First-principles data

With DFT (r2SCAN), we obtain for NbPSe (space group Immm, No. 71) ([010] axis strained uniaxially by +3%) a computed band-gap energy of 0.00 eV.
Calculations on Nb₂Mo₂Ge₃Si₅ (space group Amm2, No. 38) with DFT (PBE) yield a mean atomic volume of 15.0 Å³/atom.